DFT results

Crystal; System; Method; Shortest adsorbate–surface H–Ti distance (H of the adsorbate, Ti of the surface) [Å]; Precursor Mo height relative to the top of the undisturbed layer (highest heavy atom) [Å]; Total Bader charge of the adsorbed molecule [e]
clean TiN(100) surface; "bis(tert-butylimido)bis(dimethylamido)molybdenum adsorbed on a full inhibitor layer of 3-hexyne (bound by hexyne → C6H9* + ½ H2; 2.8 per nm²), less one molecule per cell,, 1.78 nm² supercell"; r2SCAN+rVV10; 2.68; 1.3; -0.01